Within r2SCAN, Ti2ON (space group P63/mmc) is found to have a cell volume per atom of 9.7 Å3/atom.
CsKSi2 (space group P23, no. 195) was studied in r2SCAN, where its cell volume per atom equals 35.8 Å3/atom.